Calculated properties

We ran BEEF-vdW on a sheet of Sn3O4 in P2_1/c, monoclinic (1-layer-thick film) and found that its hole mass (harmonic mean over directions) is 1.924 m_e.
When Na2AgCl3 in Fmmm, orthorhombic is calculated with HSE06, the calculated band gap is 3.38 eV.
When BeAg2SiTeSe3 in P1, triclinic is calculated with HSE06, the mean distance from Se to its 4 nearest neighbours is 2.478 Å.
We ran PBEsol on Y2CuAl3 in Cm, monoclinic and found that its density of states within about 0.2 eV of the Fermi level is 0.675 states/eV per atom, its shear modulus (Hill average) is 53.72 GPa, its Young's modulus (Hill average) is 132.4 GPa, its Poisson's ratio (Hill average) is 0.233, its longitudinal speed of sound in a polycrystal is 5.851 km/s and its transverse speed of sound in a polycrystal is 3.453 km/s.
When LaRh2CoGa4 in R-3m, rhombohedral is calculated with r²SCAN, the volume is 16.8 Å³/atom.
When Br substituting for C in 3C-SiC in F-43m (12.5% Br) is calculated with GFN1-xTB (tight binding), the calculated widest gap near the Fermi level is 1.027 eV and the calculated gap between filled and empty levels is 0.000 eV. When undoped SiC (β (cubic, 3C), F-43m) is measured, the band gap is 2.3 eV.
We ran r2SCAN+D3(BJ)-ATM on Mo substituting for Nb (next to 8 Nb) in Nb3Ru in Fm-3m (1 in 24) (remark: doubtful: the k-mesh, or the interpolation on it, may be too coarse) and found that its density of states within about 0.4 eV of the Fermi level is 0.551 states/eV per atom.
We ran PBEsol on a (100) film of MnCoSn4 (about 10 Å thick, with Pb for the outermost Sn) and found that its magnetic moment is 0.55 μB/atom.
We ran SCAN+rVV10 on a neutral antimony-on-indium antisite (site 4 of 6) in In6Al2P7Sb in R3m, rhombohedral (supercell size: 48 atoms, reference: pure elements) (remark: doubtful: it includes the strain energy of another functional's geometry) and found that its formation energy is 1.44 eV.
We ran r²SCAN on YCu2Ga2 in I4/mmm, tetragonal and found that its lattice constant a is 4.134 Å and its lattice constant c is 9.882 Å.
When Mo7Cr in R-3m, rhombohedral is calculated with r²SCAN, the density of states within about 0.4 eV of the Fermi level is 0.655 states/eV per atom.
We ran r²SCAN on VFeSb(11-20) surface in P6_3/mmc, hexagonal (4.3 Å thick) (remark: doubtful) and found that its magnetic moment is 0.18 μB/atom.
When Eu2MgZnAl6 in C222, orthorhombic is calculated with r²SCAN, the magnetic moment is 1.40 μB/atom.
We ran r2SCAN+D3(BJ)-ATM on a neutral Cu vacancy in PdCuGaO4 in Imma (28-atom cell, from the pure elements) (remark: doubtful: it includes the strain energy of another functional's geometry) and found that its formation energy is 1.71 eV.
We ran r2SCAN+D3(BJ) on a sheet of SbInSeTe2 in R3m, rhombohedral (1-layer-thick film) (remark: doubtful) and found that its electron affinity is 4.22 eV.
We ran HSE06 on the (100) surface of In2GaP2Sb in I-4m2 (4.2 Å film) and found that its calculated band gap is 1.23 eV.
We ran r²SCAN on the (110) surface of Hf4MnFe3 in P4/mmm (4.4 Å film) and found that its calculated band gap is 0.00 eV.
We ran HSE06 on Cs3K2AgSb2(11-20) surface in R-3m, rhombohedral (9.3 Å thick) and found that its ionization potential is 2.68 eV.
We ran SOGGA on a sheet of MnCoNiSe3 in P2_1/m, monoclinic (1-layer-thick film) (remark: doubtful) and found that its calculated band gap is 0.00 eV.
We ran PBEsol on SrAuP(11-20) surface in P-6m2, hexagonal (6.4 Å thick) and found that its density of states within about 0.2 eV of the Fermi level is 0.157 states/eV per atom.
We ran HSE06 on MgCdZnSeS2 in C2 (remark: doubtful: it includes the strain energy of another functional's geometry) and found that its energy of mixing from MgCdZnS3 and MgCdZnSe3 in the Imm2 structure is 1.372 meV/atom.
When MnO in R-3m, rhombohedral (with -3.6% equibiaxial strain applied parallel to (0001)) is calculated with PBEsol, the lattice constant a is 3.033 Å and the lattice constant c is 7.601 Å. Experiment gives unstrained MnO (NaCl type, rhombohedrally distorted, R-3m) a = 4.45 Å.
We ran r²SCAN on a neutral argon interstitial defect in Cu2SiSe3 in Imm2, orthorhombic (supercell size: 30 atoms, reference: pure elements) and found that its formation energy is 3.96 eV.
We ran PBEsol on substitutional chromium on the silver site in chalcopyrite AgGaS2 in I-42d, tetragonal (1 of 8 replaced) and found that its net spin moment of the cell is 4.928 μB and its largest spin moment on one atom is 3.839 μB.